DFT results

near-interface oxygen vacancy in a-HfO2/a-In3GaZn2O8, z = 0.1 Å into a-HfO2 (z = 0 at interface 1), bonding neighbors: 2 Hf, 1 Zn | r2SCAN (remark: one site in one model; shallow levels aren't counted; a lower structure may be missing) | charge state stable throughout the band gap of amorphous In3GaZn2O8: 2 e